How well do first-principles methods describe Y2BiO2 (I4/mmm)?

Debye temperature: calculated: r²SCAN 279 K; MACE-MPA-0 (machine-learned potential) 241.4 K; HSE06 271.7 K; PBEsol 284.7 K | measured: 256 K (polycrystal, calorimetric, nominal x = 1.6 sample, low-temperature fit, specific heat)